Computed values

At the DFT-PBEsol level, tetragonal RuIrNi2Si8 (P4/mmm, #123) shows a formation energy from the elements of -0.5 eV atom⁻¹.

At the optPBE-vdW level, Ta2Ru3VN6 (P-6m2) shows a formation energy from the elements of -0.1 eV atom⁻¹.

According to WC, Li2MgSnSe4 (P2/m) (remark: doubtful: it includes the strain energy of another functional's geometry) has a formation energy from the elements of -0.9 eV atom⁻¹.

According to DFT-r2SCAN, rhombohedral ordered Cd0.5Zn1.5GeO4 (R-3m, #166) has a formation energy from the elements of -1.6 eV atom⁻¹.

At the DFT (LDA) level, tetragonal Ca2Ir2GaSi (P4mm, #99) shows a formation energy from the elements of -0.8 eV atom⁻¹.

According to OFR2, triclinic MgSb4O8 (P-1, #2) (remark: doubtful: it includes the strain energy of another functional's geometry) has a formation energy from the elements of -1.4 eV atom⁻¹.

According to DFT (LDA), monoclinic InAlS3 (C2/m, #12) (remark: doubtful: it includes the strain energy of another functional's geometry) has a formation energy from the elements of -0.8 eV atom⁻¹.

At the DFT-r2SCAN level, hexagonal Mg2LaCuP3 (P6_3/mmc, #194) shows a formation energy from the elements of -0.8 eV atom⁻¹.